Computed values

According to LC-ωPBE, rhombohedral Mo2SSe2Te [R3m, #160] (+1.2% biaxial strain in the (0001) plane) has a computed direct gap E_g,dir of 3.968 eV.